Compound	Space group	Functional	Distance to the next valence band [eV]
CuInZrSe2S	Cmcm	r²SCAN	0.21
C20H20O6	P-1	r2SCAN+rVV10	0.00
In3SeCl7	P3m1	r2SCAN+rVV10	0.00
NaAgSr2Cl6	R3	r2SCAN+rVV10	0.00
C16H12Cd3N2O16	P-1	r2SCAN+rVV10	0.04
Th2H2SeS2	R-3m	r2SCAN+rVV10	0.00
AgZnInTe3	Cm	r2SCAN+rVV10	0.27
CsHgScSe3	Cmcm	r2SCAN+rVV10	0.08
ordered In2Se0.5S2.5	Pmmn	r2SCAN+rVV10	0.04
C10H18P2Sn	C2/c	r2SCAN+rVV10	0.14
Ca3Ga3SbSi2O14	P321	r²SCAN	0.00
AgHgRhF6	P-31c	r²SCAN	0.00
Ca2TeS	R-3m	r2SCAN+rVV10	0.00
C19H13BF2N2O2	Cc	r2SCAN+rVV10	0.00
ordered In0.25Ga0.75Te	P6_3mc	r2SCAN+rVV10	0.37
C13H9IN2O6	P-1	r2SCAN+rVV10	0.17
monoclinic hafnium oxide	-	r²SCAN	0.14
Mg3Si2As4	C2/c	r²SCAN	0.18
WMoTeSe3	P3m1	r2SCAN+rVV10	0.62
n = 3 Ruddlesden-Popper Ca4Ti3O10	-	r²SCAN	0.00
sodium niobate (NaNbO3)	Pnma	r²SCAN	0.00
phosphorus heptabromide (PBr7)	Pnma	r2SCAN+rVV10	0.00
BiMg2ScO6	R3	r²SCAN	0.00
Cs2HfSeS2	Cmcm	r2SCAN+rVV10	0.12